Task: estimate the DFT-r2SCAN result for Cu diffusion along the Σ5 (001) twist grain boundary in fcc Al (remark: this method missed its lab check; may depend on the cell's width).
Answer: energy barrier for migration along [310] of the pair formed by Cu on an Al site and an Al vacancy 0.58 eV, energy barrier for migration along [-130] of the pair formed by Cu on an Al site and an Al vacancy 0.58 eV and copper interstitial or interstitialcy migration barrier in the [-130] direction 0.65 eV